| Formula | Space group | Case | Method | Remark | Surface energy γ [J/m^2] |
|---|---|---|---|---|---|
| Mg2Y6C(001) | C2/m | 11.4 Å slab | r²SCAN | doubtful: it includes the strain energy of another functional's geometry | 1.07 |
| SnHg3S4(100) | I-42m | 12.0 Å slab | HSE | doubtful: it includes the strain energy of another functional's geometry | 0.15 |